crystal; space group; system; functional; mean atomic volume [Å^3/atom]
Mn₄NiZn₅; Cmmm; (001) biaxial strain, ε = +1%; DFT (PBEsol); 12.4